Task: estimate the DFT-r2SCAN result for orthorhombic Rh$_{2}$BiO$_{5}$ (Pnma, #62).
Answer: principal EFG component V$_{zz}$ at the Bi site -24.6 ×10²¹ V/m², η of the EFG at Bi 0.63, Bi quadrupolar coupling constant C$_{Q}$ (absolute value) 251 MHz, position of the highest-frequency peak in the bismuth NQR spectrum 40.5 MHz, principal EFG component V$_{zz}$ at the Rh site -2.22 ×10²¹ V/m² and η of the EFG at Rh 0.94

Task: estimate the r2SCAN+rVV10 result for monoclinic C$_{5}$HBrClN$_{3}$S (P2$_{1}$/c, #14).
Answer: principal EFG component V$_{zz}$ at the H site 2.75 ×10²¹ V/m², η of the EFG at H 0.07, H quadrupolar coupling constant C$_{Q}$ (absolute value) 0.190 MHz, position of the highest-frequency peak in the hydrogen NQR spectrum 0.146 MHz, principal EFG component V$_{zz}$ at the S site 19.5 ×10²¹ V/m² and η of the EFG at S 0.07